| compound | space group | case | method | wire-grid extinction ratio (ER) at λ = 193 nm [dB] | WGP transmission T (λ = 193 nm) [%] |
|---|---|---|---|---|---|
| SrMg₄Tl₂ | P4₂/mnm, #136 | - | Meep, on r2SCAN | 0.7 | 23 |
| SnSb₂Te₃ | P3m1, #156 | - | Meep, on r2SCAN+rVV10 | 13.7 | 25 |
| Mg4TeSe3 | R3m | - | Meep, on r2SCAN with the gap of HSE06 | 27.1 | 28 |
| BiSn₄Te₃ | I4/mmm, #139 | gap: HSE06, wavelength: 193, period: 100, width: 30, height: 150 | Meep, on r2SCAN+rVV10 | 18.3 | 28 |
| Y6OsO12 | R-3 | - | Meep, on r2SCAN with the gap of HSE06 | 3.7 | 78 |
| bcc cobalt metal | - | - | Meep, on r2SCAN | 13.8 | 25 |
| Sb | Im-3m | - | Meep, on r2SCAN+rVV10 | 7.3 | 28 |
| Mg₃Pd₄Bi | Im-3m, #229 | - | Meep, on r2SCAN | 11.8 | 24 |